Computed values

With ωB97M-V//r2SCAN+rVV10, we obtain for the reaction O-MoOCl3* + NH3 → O-MoOCl2(NH2)* + HCl (co-reactant's ligand exchange; following O-H* + MoOCl4 → O-MoOCl3* + HCl; the grafted Mo is bonded to one O of the surface) on α-cristobalite SiO$_2$(101) with 4.9 single Si-OH groups per nm² (1.63 nm² surface cell) (remark: not checked against measurements) an adsorption energy before reaction (negative if bound) of -1.09 eV, a reaction energy (from the separated reactants to the separated products) of 0.59 eV and a reaction energy (from the separated reactants to the separated products, at the best site found) of 0.15 eV. With ωB97M-V//r2SCAN+rVV10, we obtain for the etch step (*Si)GeCl3 + Cl2(g) → *SiCl + GeCl4(g) (Cl2 breaking the last Ge-Si back bond) on Si(111), with one H on each top Si atom (1.15 nm² cell) (remark: not checked against measurements) an adsorption energy before reaction (negative if bound) of -0.30 eV and a reaction energy (from the separated reactants to the separated products) of -2.54 eV. With rev-vdW-DF2//r2SCAN+rVV10, we obtain for the reaction SiH3CH3(g) + H* → SiH2CH3* + H2(g) (exchange with a surface group; the two bonds swap partners) at a surface Ge atom next to Si on hydrogen-covered Si(001) with a (2×1) reconstruction (2.36 nm² supercell) (remark: not checked against measurements) an adsorption energy before reaction (negative if bound) of -0.26 eV and a reaction energy (from the separated reactants to the separated products) of -0.40 eV.